orthorhombic As2BrCl6K in Ima2, #46 | an optimally tuned hybrid with spin-orbit coupling | computed bandgap 5.43 eV
monoclinic OPr2Se2 in P2_1/c, #14 | GW (G₀W₀@r2SCAN) (remark: 4f levels left out) | computed bandgap 3.50 eV
tetragonal F2I3KPb in I4mm, #107 | DFT-HSE06 | computed bandgap 2.20 eV
cubic tricopper silicide in Fm-3m, #225 | DFT-r2SCAN | computed bandgap 0.00 eV